{"formula": "Ti2PSn", "sg": "P63/mmc", "xc": "MS2", "mean atomic volume [Å3/atom]": 18}
{"formula": "BaFeSb2O6", "sg": "R3, no. 146", "xc": "DFT-PBEsol", "remark": "doubtful", "vL (polycrystal) [km/s]": 3.494, "transverse elastic wave velocity in the polycrystal [km/s]": 1.567, "Debye temperature (elastic) [K]": 209.5}
{"formula": "AlB4N5", "sg": "I-4m2, no. 119", "xc": "PET-MAD-S 1.6+D3(BJ) (machine-learned potential)", "remark": "without LO-TO splitting", "top zone-centre optical mode [cm-1]": 1202}
{"formula": "Mn5Si2Al", "sg": "I4/mmm, no. 139", "xc": "vdW-DF-cx", "remark": "doubtful: it includes the strain energy of another functional's geometry", "E_f [eV per atom]": -0.3}
{"formula": "Cd5Zn2Se2Te5", "sg": "R3m, no. 160", "xc": "Stillinger-Weber (force field)", "bulk modulus B [GPa]": 49}
{"formula": "half-Heusler MnPtSn", "sg": "F-43m, no. 216", "xc": "DFT-r2SCAN", "net spin moment [μB per atom]": 1.3, "experiment": "saturation moment per atom 1.14 μB (C1b)"}
{"formula": "FePd4In5", "sg": "P4/mmm, no. 123", "xc": "DFT-r2SCAN", "remark": "doubtful: it includes the strain energy of another functional's geometry", "E_f [eV per atom]": -0.4}
{"formula": "W5Co", "sg": "Cmmm, no. 65", "xc": "DFT-r2SCAN", "mean atomic volume [Å3/atom]": 15}
{"formula": "LaSnO", "sg": "P4/nmm, no. 129", "xc": "MACE-MPA-0 (machine-learned potential)", "stiffness matrix element C44 [GPa]": 7.70, "ν_VRH": 0.362, "vL (polycrystal) [km/s]": 3.705, "transverse elastic wave velocity in the polycrystal [km/s]": 1.722, "Debye temperature (elastic) [K]": 202.8}
{"formula": "GaSe3", "sg": "Cmcm, no. 63", "xc": "r2SCAN+D3(BJ)", "E_f [eV per atom]": -0.1}
{"formula": "MnBi2AlO6", "sg": "R3, no. 146", "xc": "MACE-MPA-0 (machine-learned potential)", "mean atomic volume [Å3/atom]": 12}
{"formula": "PtAgF6", "sg": "R-3, no. 148", "xc": "PET-MAD-S 1.6 (machine-learned potential)", "remark": "without LO-TO splitting", "top zone-centre optical mode [cm-1]": 579}
{"formula": "ZnTl3AsSe4", "sg": "P1, no. 1", "xc": "PBE0", "theoretical bandgap [eV]": 1.3}
{"formula": "Li2CdTe2", "sg": "P2_1/m, no. 11", "xc": "r2SCAN+rVV10", "remark": "doubtful: the result may have an error that comes from the set-up or the analysis", "electron band mass [m_0]": 0.34}
{"formula": "Pt8Al", "sg": "I4/mmm, no. 139", "xc": "MEAM (force field)", "minimum optical phonon frequency ω_min at the Γ point (imaginary modes negative) [cm-1]": 102.1}
{"formula": "Cs2MnCl5Br", "sg": "I4mm, no. 107", "case": "FM configuration", "xc": "DFT-r2SCAN", "maximum local spin moment [Bohr magnetons]": 3.032}
{"formula": "C10H6Se2", "sg": "P-1, no. 2", "xc": "HSE06+D3", "theoretical minimum vertical band gap [eV]": 3.204}
{"formula": "KAg3HgC6N6", "sg": "P312, no. 149", "xc": "GW (G₀W₀@HSE06)", "theoretical minimum vertical band gap [eV]": 5.186}
{"formula": "SrTiV2O8", "sg": "P-3m1, no. 164", "case": "+1.2% equibiaxial strain in (11-20)", "xc": "DFT-r2SCAN", "remark": "doubtful", "hole effective mass (harmonic mean over directions) [m_0]": 2.079}
{"formula": "MgAu5Sn", "sg": "P4/mmm, no. 123", "xc": "BLYP", "density of states N(E) averaged over approximately EF ± 0.2 eV [states/eV per atom]": 0.414}
{"formula": "SrCd2F6", "sg": "C2/m, no. 12", "xc": "GLLB-SC", "theoretical minimum vertical band gap [eV]": 7.568}
{"formula": "RuCo2NiRh2Al6", "sg": "Pmm2, no. 25", "xc": "PET-OMat-S (machine-learned potential)", "E_f [eV per atom]": -0.8}
{"formula": "Ru3Ni3Ge2Si2", "sg": "Cm, no. 8", "case": "+0.5% equibiaxial strain in (010)", "xc": "DFT-PBEsol", "theoretical bandgap [eV]": 0.0}
{"formula": "LiZrPdAl", "sg": "P42/mmc", "xc": "DFT (LDA)", "density of states N(E) averaged over approximately EF ± 0.4 eV [states/eV per atom]": 0.482}